orthorhombic In1 Mg2 Pd3 Y3 (No. 38) by r²SCAN => ε_2 at 3 eV excluding the intraband (Drude) term 8.4, ε_2 at 5 eV excluding the intraband (Drude) term 5.9
cubic La6 Ni1 Sn2 (No. 225) by r²SCAN => ε_2 at 0.5 eV excluding the intraband (Drude) term 83, ε_2 at 0.75 eV excluding the intraband (Drude) term 51, ε_2 at 1 eV excluding the intraband (Drude) term 30, ε_2 at 1.25 eV excluding the intraband (Drude) term 27, ε_2 at 1.5 eV excluding the intraband (Drude) term 23, ε_2 at 2 eV excluding the intraband (Drude) term 16
Heusler YCu2In (Fm-3m) by r²SCAN => ε_2 at 0.5 eV excluding the intraband (Drude) term 16, ε_2 at 0.75 eV excluding the intraband (Drude) term 17, ε_2 at 1 eV excluding the intraband (Drude) term 26, ε_2 at 1.25 eV excluding the intraband (Drude) term 23, ε_2 at 1.5 eV excluding the intraband (Drude) term 19, ε_2 at 2 eV excluding the intraband (Drude) term 18
monoclinic Ag1 Mg2 Zn6 (No. 12) by r²SCAN => ε_2 at 3 eV excluding the intraband (Drude) term 11, ε_2 at 5 eV excluding the intraband (Drude) term 1.9
tetragonal Cu2 Pt9 Zn1 (No. 123) by r²SCAN => ε_2 at 0.5 eV excluding the intraband (Drude) term 108, ε_2 at 0.75 eV excluding the intraband (Drude) term 82, ε_2 at 1 eV excluding the intraband (Drude) term 69, ε_2 at 1.25 eV excluding the intraband (Drude) term 36, ε_2 at 1.5 eV excluding the intraband (Drude) term 29, ε_2 at 2 eV excluding the intraband (Drude) term 21
orthorhombic Ag2 La1 Zn3 (No. 63) by r²SCAN => ε_2 at 3 eV excluding the intraband (Drude) term 8.1, ε_2 at 5 eV excluding the intraband (Drude) term 5.8
orthorhombic In1 Nb2 Ru2 (No. 63) by r²SCAN => ε_2 at 3 eV excluding the intraband (Drude) term 25, ε_2 at 5 eV excluding the intraband (Drude) term 12
orthorhombic Se4 Sn1 Zr1 (No. 31) by r²SCAN+rVV10 => ε_2 at 3 eV excluding the intraband (Drude) term 7.3, ε_2 at 5 eV excluding the intraband (Drude) term 12
BaAl2Si2 (I4/mmm) by r²SCAN => ε_2 at 3 eV excluding the intraband (Drude) term 26, ε_2 at 5 eV excluding the intraband (Drude) term 8.4
BaAu3As3 (Pm-3n) by r²SCAN+rVV10 => ε_2 at 0.5 eV excluding the intraband (Drude) term 22, ε_2 at 0.75 eV excluding the intraband (Drude) term 16, ε_2 at 1 eV excluding the intraband (Drude) term 11, ε_2 at 1.25 eV excluding the intraband (Drude) term 12, ε_2 at 1.5 eV excluding the intraband (Drude) term 21, ε_2 at 2 eV excluding the intraband (Drude) term 25
tetragonal Al2 Ga2 Sn1 (No. 127) by r²SCAN => ε_2 at 0.5 eV excluding the intraband (Drude) term 317, ε_2 at 0.75 eV excluding the intraband (Drude) term 214, ε_2 at 1 eV excluding the intraband (Drude) term 118, ε_2 at 1.25 eV excluding the intraband (Drude) term 68, ε_2 at 1.5 eV excluding the intraband (Drude) term 41, ε_2 at 2 eV excluding the intraband (Drude) term 16
tetragonal Fe1 Ga1 Ir2 (No. 139) by r²SCAN => ε_2 at 0.5 eV excluding the intraband (Drude) term 13, ε_2 at 0.75 eV excluding the intraband (Drude) term 12, ε_2 at 1 eV excluding the intraband (Drude) term 13, ε_2 at 1.25 eV excluding the intraband (Drude) term 15, ε_2 at 1.5 eV excluding the intraband (Drude) term 16, ε_2 at 2 eV excluding the intraband (Drude) term 26
tetragonal Fe4 Nb1 Ti3 (No. 123) by r²SCAN => ε_2 at 0.5 eV excluding the intraband (Drude) term 53, ε_2 at 0.75 eV excluding the intraband (Drude) term 33, ε_2 at 1 eV excluding the intraband (Drude) term 26, ε_2 at 1.25 eV excluding the intraband (Drude) term 24, ε_2 at 1.5 eV excluding the intraband (Drude) term 22, ε_2 at 2 eV excluding the intraband (Drude) term 20
rhombohedral Al7 Ca3 Cu2 (No. 166) by r²SCAN => ε_2 at 0.5 eV excluding the intraband (Drude) term 85, ε_2 at 0.75 eV excluding the intraband (Drude) term 46, ε_2 at 1 eV excluding the intraband (Drude) term 33, ε_2 at 1.25 eV excluding the intraband (Drude) term 29, ε_2 at 1.5 eV excluding the intraband (Drude) term 24, ε_2 at 2 eV excluding the intraband (Drude) term 21
rhombohedral Ti₂N (dititanium nitride) (No. 166) by r²SCAN => ε_2 at 3 eV excluding the intraband (Drude) term 15, ε_2 at 5 eV excluding the intraband (Drude) term 8.1
V4ZnGeC2 (P-6m2) by r²SCAN => ε_2 at 0.5 eV excluding the intraband (Drude) term 90, ε_2 at 0.75 eV excluding the intraband (Drude) term 62, ε_2 at 1 eV excluding the intraband (Drude) term 35, ε_2 at 1.25 eV excluding the intraband (Drude) term 30, ε_2 at 1.5 eV excluding the intraband (Drude) term 21, ε_2 at 2 eV excluding the intraband (Drude) term 23
cubic Ni4 Sc1 Y1 (No. 216) by r²SCAN => ε_2 at 0.5 eV excluding the intraband (Drude) term 76, ε_2 at 0.75 eV excluding the intraband (Drude) term 89, ε_2 at 1 eV excluding the intraband (Drude) term 43, ε_2 at 1.25 eV excluding the intraband (Drude) term 34, ε_2 at 1.5 eV excluding the intraband (Drude) term 40, ε_2 at 2 eV excluding the intraband (Drude) term 21
orthorhombic Au3 Ge1 In2 (No. 36) by r²SCAN => ε_2 at 3 eV excluding the intraband (Drude) term 6.7, ε_2 at 5 eV excluding the intraband (Drude) term 3.7
monoclinic Ni4 Pt3 V2 (No. 12) by r²SCAN => ε_2 at 0.5 eV excluding the intraband (Drude) term 92, ε_2 at 0.75 eV excluding the intraband (Drude) term 59, ε_2 at 1 eV excluding the intraband (Drude) term 55, ε_2 at 1.25 eV excluding the intraband (Drude) term 61, ε_2 at 1.5 eV excluding the intraband (Drude) term 67, ε_2 at 2 eV excluding the intraband (Drude) term 46
orthorhombic Ni2 Sc2 Sn1 (No. 65) by r²SCAN => ε_2 at 3 eV excluding the intraband (Drude) term 15, ε_2 at 5 eV excluding the intraband (Drude) term 8.3
orthorhombic Ba1 Sn4 Zn1 (No. 63) by r²SCAN => ε_2 at 0.5 eV excluding the intraband (Drude) term 56, ε_2 at 0.75 eV excluding the intraband (Drude) term 40, ε_2 at 1 eV excluding the intraband (Drude) term 45, ε_2 at 1.25 eV excluding the intraband (Drude) term 38, ε_2 at 1.5 eV excluding the intraband (Drude) term 32, ε_2 at 2 eV excluding the intraband (Drude) term 22
rhombohedral Al1 Ba2 Cu6 Ga1 (No. 166) by r²SCAN => ε_2 at 3 eV excluding the intraband (Drude) term 8.1, ε_2 at 5 eV excluding the intraband (Drude) term 4.7
TbTiSi (P4/nmm) by r²SCAN => ε_2 at 0.5 eV excluding the intraband (Drude) term 27, ε_2 at 0.75 eV excluding the intraband (Drude) term 22, ε_2 at 1 eV excluding the intraband (Drude) term 21, ε_2 at 1.25 eV excluding the intraband (Drude) term 22, ε_2 at 1.5 eV excluding the intraband (Drude) term 15, ε_2 at 2 eV excluding the intraband (Drude) term 18
cubic Be22 Mo1 (No. 227) by r²SCAN => ε_2 at 0.5 eV excluding the intraband (Drude) term 42, ε_2 at 0.75 eV excluding the intraband (Drude) term 30, ε_2 at 1 eV excluding the intraband (Drude) term 27, ε_2 at 1.25 eV excluding the intraband (Drude) term 31, ε_2 at 1.5 eV excluding the intraband (Drude) term 31, ε_2 at 2 eV excluding the intraband (Drude) term 32
hexagonal Cd1 Hg1 Sr1 (No. 187) by r²SCAN => ε_2 at 0.5 eV excluding the intraband (Drude) term 66, ε_2 at 0.75 eV excluding the intraband (Drude) term 23, ε_2 at 1 eV excluding the intraband (Drude) term 26, ε_2 at 1.25 eV excluding the intraband (Drude) term 26, ε_2 at 1.5 eV excluding the intraband (Drude) term 20, ε_2 at 2 eV excluding the intraband (Drude) term 9.5
orthorhombic Cu1 Nb5 Rh6 (No. 71) by r²SCAN => ε_2 at 3 eV excluding the intraband (Drude) term 26, ε_2 at 5 eV excluding the intraband (Drude) term 11
tetragonal Ca1 Mg4 Pd15 (No. 123) by r²SCAN => ε_2 at 0.5 eV excluding the intraband (Drude) term 64, ε_2 at 0.75 eV excluding the intraband (Drude) term 45, ε_2 at 1 eV excluding the intraband (Drude) term 31, ε_2 at 1.25 eV excluding the intraband (Drude) term 22, ε_2 at 1.5 eV excluding the intraband (Drude) term 18, ε_2 at 2 eV excluding the intraband (Drude) term 16
orthorhombic Au1 La1 Pd4 (No. 65) by r²SCAN => ε_2 at 3 eV excluding the intraband (Drude) term 12, ε_2 at 5 eV excluding the intraband (Drude) term 6.2
tetragonal ordered Zr₁.₅Ti₀.₅Rh (No. 99) by r²SCAN => ε_2 at 3 eV excluding the intraband (Drude) term 16, ε_2 at 5 eV excluding the intraband (Drude) term 11
monoclinic As1 Ba1 Ga2 (No. 8) by r²SCAN+rVV10 => ε_2 at 3 eV excluding the intraband (Drude) term 18, ε_2 at 5 eV excluding the intraband (Drude) term 8.2
hexagonal Ge6 Mg1 V6 (No. 191) by r²SCAN => ε_2 at 0.5 eV excluding the intraband (Drude) term 72, ε_2 at 0.75 eV excluding the intraband (Drude) term 58, ε_2 at 1 eV excluding the intraband (Drude) term 32, ε_2 at 1.25 eV excluding the intraband (Drude) term 26, ε_2 at 1.5 eV excluding the intraband (Drude) term 22, ε_2 at 2 eV excluding the intraband (Drude) term 18
TiPdCd (P4/nmm) by r²SCAN => ε_2 at 0.5 eV excluding the intraband (Drude) term 70, ε_2 at 0.75 eV excluding the intraband (Drude) term 36, ε_2 at 1 eV excluding the intraband (Drude) term 29, ε_2 at 1.25 eV excluding the intraband (Drude) term 31, ε_2 at 1.5 eV excluding the intraband (Drude) term 38, ε_2 at 2 eV excluding the intraband (Drude) term 25